Ga2AsSb (100) surface in P2_1, #4, d_slab = 11.4 Å by r2SCAN => work function 4.56 eV
DyCuSi (11-20) surface in P6_3/mmc, #194, d_slab = 4.1 Å by PBEsol => work function 3.82 eV
Ta4MoCr (110) surface in P4/mmm, #123, d_slab = 6.7 Å by PBEsol => work function 4.72 eV
YZnNiGe2 (100) surface in I-4m2, #119, d_slab = 6.0 Å by HSE06 => work function 4.13 eV
SrAg2In5, slab model of the (010) surface, thickness: approx. 12 Å, indexing: ordered cell, substitution: Tl for outermost In by HSE03 => work function 3.81 eV
B3N2P (100) surface in I-4m2, #119, d_slab = 4.2 Å by r2SCAN => work function 5.15 eV
HfTiGe (10-10) surface in P-62m, #189, d_slab = 18.2 Å by HSE06 => work function 3.80 eV
L12 MnPd3 in Pm-3m, (111) surface, 4.4 Å film by PBEsol+SOC => work function 5.06 eV
V2Sn2S3Se5, isolated sheet by PBEsol => work function 5.58 eV
Ta6WMo5 (001) surface in Immm, #71, d_slab = 20.3 Å by rev-vdW-DF2 => work function 4.96 eV
Sr2Pd2Ga in Fdd2, (100) surface, 10.1 Å film by PBEsol => work function 2.95 eV
InSnBi in I4mm, (100) surface, 7.2 Å film by r2SCAN (remark: doubtful) => work function 3.88 eV